Calculated properties

Li3Sb (Fm-3m), +0.5% uniaxial strain along [111] by revTPSS => strain energy per atom -0.241 meV per atom, σ (uniaxial, tension positive) 0.549 GPa
tetragonal Ge2SiC (P-4m2, no. 115), -3% uniaxial deformation along [001], cell otherwise fixed by PET-MAD-S 1.6 (machine-learned potential) => strain energy per atom 9.816 meV per atom, σ (uniaxial, tension positive) -6.481 GPa